Q: What does DFT (PBEsol) give for InNa5S2Se2 [P21, monoclinic]?
A: The formation energy is -1.0 eV/atom.

Q: What does PW91 give for CuGaO2 [P3m1, trigonal] (remark: doubtful: it includes the strain energy of another functional's geometry)?
A: The formation energy is -1.1 eV/atom.

Task: estimate the SevenNet-l3i5 (machine-learned potential) result for NbW [Pm-3m, cubic].
Answer: formation energy -0.1 eV/atom

Q: What does DFT (PBEsol) give for As6Mo2TaW [Cm, monoclinic]?
A: The formation energy is -0.3 eV/atom.

Task: estimate the PBE+U result for Ba3CrO7Ru [I4mm, tetragonal].
Answer: formation energy -2.5 eV/atom

Task: estimate the PBE+U result for HgMnO10V3 [C2/m, monoclinic].
Answer: formation energy -1.9 eV/atom

Q: What does DFT (PBE) give for Al4CoRh [R-3m, rhombohedral]?
A: The formation energy is -0.5 eV/atom.

Task: estimate the r2SCAN meta-GGA result for O4WZr [P2/c, monoclinic] (remark: doubtful: it includes the strain energy of another functional's geometry).
Answer: formation energy -2.6 eV/atom

Task: estimate the DFT (PBE) result for BiGaIn2O6 [R3, rhombohedral].
Answer: formation energy -1.5 eV/atom

Q: What does DFT-LDA give for Bi4IO4P [C2/m, monoclinic]?
A: The formation energy is -0.9 eV/atom.

Task: estimate the MACE-MPA-0+D3(BJ) (machine-learned potential) result for AlAsGa2P2 [P3m1, trigonal].
Answer: formation energy -0.4 eV/atom

Q: What does SevenNet-0 (machine-learned potential) give for EuPb3 [Pm-3m, cubic] (remark: not the ground state)?
A: The formation energy is -0.4 eV/atom.
Experimentally, it has a formation enthalpy of -41.94 kcal/mol (AuCu3 type, 298 K, DTA).

Task: estimate the SevenNet-l3i5+D3(BJ) (machine-learned potential) result for HgSSeZn [R3m, rhombohedral].
Answer: formation energy -0.4 eV/atom

Q: What does r2SCAN+D3(BJ) give for MoO2 [I41/amd]?
A: The formation energy is -1.9 eV/atom.
Experiment gives MoO2 (monoclinic, P21/c) a formation enthalpy of -587.3 kJ/mol, or -2.029 eV/atom (298 K).

Q: What does r2SCAN meta-GGA give for MoO6Te [P4/mbm, tetragonal]?
A: The formation energy is -1.4 eV/atom.

Q: What does r2SCAN meta-GGA give for Y3Sc2InP6 [P3m1] (remark: doubtful: two programs disagree under PBEsol)?
A: The formation energy is -1.5 eV/atom.